regular As-As bond with added F near the interface of Al2O3 on As-terminated In0.5Ga0.5As(001), interface 1 (Al2O3 on the upper As-terminated In0.5Ga0.5As(001) face), 1.2 Å into the In0.5Ga0.5As; HSE (remark: one site in one model; the passivant doesn't stay bonded at the defect; includes a wider rearrangement of the stack; not checked against measurements); energy required to remove the F atom to a free neutral atom at fixed defect charge +1 4.34 eV; energy required to remove the F atom to a free neutral atom at fixed defect charge 0 4.75 eV; binding energy relative to an isolated F atom (positive if bound) with the Fermi level at the valence band maximum of In0.5Ga0.5As 4.85 eV; F binding energy Eb (free-atom reference, positive if bound, EF at In0.5Ga0.5As midgap) 5.11 eV; binding energy relative to an isolated F atom with the Fermi level at the conduction band minimum of In0.5Ga0.5As (positive = bound) 5.37 eV
Sn on Ga's site with added F near the interface of amorphous SiO2 on amorphous InGaZnO4 (model 2), distance from interface 1 into the amorphous InGaZnO4: 2.5 Å; HSE (remark: one site in one model; includes a wider rearrangement of the stack; not checked against measurements); energy required to remove the F atom to a free neutral atom at fixed defect charge +1 -0.82 eV; binding energy Eb referenced to an isolated F atom, positive for a bound state, for the Fermi level at the middle of the amorphous InGaZnO4 band gap 2.34 eV; energy gain on capture of a free F atom (positive if bound), Fermi level at the a-InGaZnO4 conduction band minimum 3.65 eV
Si dangling bond (backed by three Si) with added F near the interface of SiO2 on Si(001) (model 3), 0.9 Å on the silicon side of interface no. 2; HSE (remark: one site in one model; the site was built around H, so may be tight; a lower structure may be missing; not checked against measurements); energy required to remove the F atom to a free neutral atom at fixed defect charge 0 5.49 eV; binding energy referenced to a single F atom in vacuum (p-type limit with EF at the Si VBM, positive for exothermic binding) 5.49 eV; binding energy Eb with respect to a free F atom (EF at Si mid-gap, Eb > 0 if bound) 5.49 eV; E_bind (isolated F atom reference, EF = E_CBM(Si), > 0 if bound) 5.30 eV